r²SCAN+rVV10 predicts that tetragonal Pb2PoTe (space group P4/mmm) has a calculated band-gap energy of 0.57 eV.